{"formula": "a-InGaZnO4 cooled at a rate of 270 × 10¹² K/s", "case": "Zn atom (with a share of the trapped electrons; neighbours O at 1.96, 2.03 and 2.26 Å; nearest metal Zn at 2.76 Å; 1.49 Å from the defect) at an O vacancy (charge 0; the missing O was bonded to 2 In and 2 Zn; nearest metals Zn at 1.5 Å, Zn at 1.9 Å, In at 1.9 Å, In at 2.4 Å and Ga at 3.5 Å)", "xc": "r2SCAN", "remark": "a learned potential made the glass", "increase in s-electron count within the atomic sphere relative to the same atom without the defect": 0.05}